DFT results

1. clean (101) facet of anatase-phase TiO2, ordered monolayer of the thiol C11H25NS (R-SH → RS* + H*, R = 11-aminoundecyl, H* on a surface anion): r²SCAN+rVV10 on rev-vdW-DF2 geometries (remark: not checked against measurements; a small difference, which magnifies errors; at one density or more, protons moved, so the layer isn't quite the equation's product) reaction energy per added molecule (on going from 2.58 to 3.45 per nm², negative if favourable) -1.5 eV, reaction energy per added molecule (on going from 3.45 to 5.17 per nm², negative if favourable) -2.1 eV
2. bare Cu(100), ordered monolayer of the amine C10H6F17N (R-NH2 → RNH2*, R = 1H,1H,2H,2H-perfluorodecyl): rev-vdW-DF2 (remark: not checked against measurements; a small difference, which magnifies errors) reaction energy per added molecule (on going from 2.25 to 2.63 per nm², negative if favourable) -1.5 eV, reaction energy per added molecule (on going from 2.63 to 3.16 per nm², negative if favourable) -1.2 eV
3. hydroxylated (0001) surface of α-quartz SiO2 (geminal silanols, 9.7 OH/nm²), ordered monolayer of the aminosilane C22H49NSi (O-H* + R-SiMe2(NMe2) → O-SiMe2R* + HNMe2, R = octadecyl): rev-vdW-DF2 (remark: not checked against measurements; a small difference, which magnifies errors) reaction energy per added molecule (on going from 2.44 to 3.25 per nm², negative if favourable) -0.8 eV
4. pristine Ag(111), ordered monolayer of the carboxylic acid C8H8O2 (R-COOH → RCOO* + ½ H2, R = benzyl): BEEF-vdW on rev-vdW-DF2 geometries (remark: not checked against measurements; a small difference, which magnifies errors) reaction energy per added molecule (on going from 3.47 to 3.97 per nm², negative if favourable) 0.9 eV, reaction energy per added molecule (on going from 3.97 to 4.63 per nm², negative if favourable) -0.8 eV